Computed values

At the r2SCAN level, trigonal Mg$_2$HgF$_6$ (P$\bar{3}$1m) shows a formation energy per atom of -3.1 eV/atom.
At the r2SCAN+rVV10 level, Ba2ZnP2 (Ibam) shows a formation energy per atom of -1.1 eV/atom.
According to r2SCAN, cubic Ca$_3$LaTe$_4$ (Pm$\bar{3}$m) has an optical transmission window width above the lowest-energy plasmon of 0.11 eV, a width of the energy window where the principal components of Re ε differ in sign of 0.00 eV, a chroma C* of 11, a color coordinate L* of 47, an a* (+ red, − green) of -5 and a color coordinate b* of -10.
At the r2SCAN level, HfFeCo4 (F-43m) shows a volume per atom of 13 Å³/atom.